Calculated properties

[DFT-r2SCAN] diffusion of the interstitial O along the coincidence interface of Al-terminated θ-CuAl2(001) with N-terminated WC-type TaN(0001), matched at 3:15 surface cells, rotated by 15°, TaN strained by 0.1% and -3.7% (remark: this method missed its lab check; an idealized interface): defect formation energy at the boundary minus that of the same defect in bulk CuAl2 = -0.85 eV